Crystal	Space group	Theory	Volume [Å³ per atom]
ZnCuCl₃	Cmc2₁	rVV10	22.2